Crystal; System; Functional; Remark; Result
reaction BH3* + I* → BH2* + HI* on Mo(321) precovered with 6.3 I per nm²; slab cell with a surface area of 1.11 nm²; r2SCAN+rVV10//rev-vdW-DF2; "the same calculation in rev-vdW-DF2 missed its lab check on clean surfaces' barriers; the barrier may be too high, as the path starts above the reactants' lowest state; the layer rearranges into a higher form than its reference, and a lower one may exist"; "activation barrier from reactants adsorbed at infinite separation 2.43 eV; transition-state energy relative to that on the clean surface, both referenced to the gas phase 1.31 eV"
α-cristobalite SiO2(101) with a single-silanol density of 4.9 nm⁻²; "band of the O-H stretch of hydrogen-bonded OH bonded to Si (the 3rd highest in wavenumber of 3 such; one mode per cell) at the reacting site after the step O-H* + Si(nPr)(OMe)3 → O-Si(OMe)3* + C3H8, 1.6 nm² per periodic cell"; DFT (PBEsol); "not checked against measurements; the product may have lower forms; rough, from few k-points"; absolute IR intensity A per cell (E ∥ surface, both directions summed) 1600 km/mol
the transition state of the gas-phase abstraction Ga(C2H5)3 + Br → Ga(C2H4)(C2H5)2 + HBr; doublet path; ωB97X-D3(BJ); -; "breaking C–H bond length 1.97 Å; Mayer bond order of the breaking C–H bond 0.15; bond-forming Br···H distance 1.47 Å; MBO(Br···H) for the bond being formed 0.83"
amorphous In-Ga-Zn oxide (In:Ga:Zn = 5:1:3); "O atom (bonded to 2 In and 1 Zn; 3.05 Å from the defect) at an O vacancy with one H 3.0 Å away (charge -1; as H on metal; the missing O was bonded to 1 Ga and 2 Zn; the metals nearest to the vacant site are Ga at 1.6 Å, Zn at 1.7 Å, Zn at 2.0 Å, Zn at 3.0 Å and Zn at 3.2 Å)"; LAK on r2SCAN geometries; "such values missed their lab check; a learned potential made the glass; it may ionize in a larger cell; metals trap two of the electrons, and in HSE06 such forms are almost never as stable as charge +1"; ¹⁷O C_Q 5.34 MHz